First-principles data

PBE+U gives F<sub>8</sub>NaNi<sub>2</sub>Rb<sub>3</sub> (P-3m1, #164) a volume of 18.3 Å³/atom.

r²SCAN gives Al<sub>2</sub>Co<sub>4</sub>NbTi (R-3m, #166) a density of states within about 0.2 eV of the Fermi level of 0.360 states/eV per atom, a spin polarisation near the Fermi level of 99.81 % and a largest spin moment on one atom of 1.078 μB.

GLLB-SC predicts that O<sub>8</sub>SiSn<sub>3</sub> (R-3, #148) has a calculated smallest direct gap of 3.373 eV.

optB88-vdW predicts that Ba<sub>3</sub>PbS<sub>4</sub> (Pm-3m, #221) (remark: without LO-TO splitting) has a highest zone-center phonon of 193 cm-1.

r²SCAN predicts that LaLuO<sub>6</sub>Sc<sub>2</sub> (R32, #155) has a calculated band gap of 4.45 eV.

rev-vdW-DF2 gives GeO<sub>2</sub>Sn (P4mm, #99) an electron effective mass of 0.29 m_e.

GGA-PBEsol gives HgGeO3 (R32) ((0001)-plane biaxial strain: -1%) an energy relative to the unstrained cell of 2.910 meV/atom and a mean in-plane stress, positive in tension of -3.819 GPa.

MACE-MPA-0 (machine-learned potential) gives α-silicon nitride (-1.6% isotropic strain within the (10-10) plane) an energy relative to the unstrained cell of 8.209 meV/atom and a mean in-plane stress, positive in tension of -7.867 GPa.